Computed values

Task: estimate the hybrid DFT (HSE06) result for Sr on a lattice site (Sr_C) in cubic diamond (carbon) (q = +1, 3 unpaired spins) (remark: from a small supercell, whose images affect the defect strongly).
Answer: on-site force constant of Sr along the softest direction 25.3 eV/Å², on-site force constant of Sr along the intermediate principal axis 34.3 eV/Å² and largest eigenvalue of the on-site force-constant matrix of Sr 34.9 eV/Å²